DFT results

With DFT-r2SCAN, we obtain for In4 Nb1 Ti5 (space group P4/mmm, no. 123) a reflectivity at 450 nm of 50 %, a reflectivity at 550 nm of 52 %, a reflectivity at 633 nm of 55 % and a reflectivity at 650 nm of 55 %.
Calculations on Bi1 In2 Sb1 (space group P-4m2, no. 115) with r2SCAN+rVV10 yield a reflectivity at 450 nm of 36 %, a reflectivity at 550 nm of 39 %, a reflectivity at 633 nm of 42 % and a reflectivity at 650 nm of 42 %.